First-principles data

[GGA-PBEsol] Al₂Au₂Y (#139) (remark: without LO-TO splitting): top zone-centre optical mode = 321 1/cm
[PET-OMat-S (machine-learned potential)] Ni₅CoFeMn (#123) (remark: without LO-TO splitting): top zone-centre optical mode = 284 1/cm